DFT results

At the r2SCAN+rVV10 level, a free-standing (111) film of 4 cation layers cut from cubic P-43m ZrO2 (bare, held to its symmetry) (remark: not checked against measurements; keeps its phase only while its symmetry is held) shows a spacing between cation layers 1 and 2 (counted from the face with the higher vacuum level) of 2.896 Å, a spacing between cation layers 2 and 3 (counted from the face with the higher vacuum level) of 2.950 Å and a spacing between cation layers 3 and 4 (counted from the face with the higher vacuum level) of 2.895 Å.
According to r2SCAN+rVV10, a free-standing (-111) film of 3 cation layers cut from monoclinic (P21/c) Hf0.5Zr0.5O2 (Hf and Zr in alternate planes, in-plane lattice relaxed, with areas as cut, bare) (remark: not checked against measurements) has a spacing between cation layers 1 and 2 (counted from the surface, mean of both faces) of 3.197 Å.